Computed values

LDA run on ZnLa2TiO6 (R-3), neutral Zn-on-La antisite, 30-atom cell, from the pure elements (remark: doubtful: it includes the strain energy of another functional's geometry) finished: defect formation energy = 8.41 eV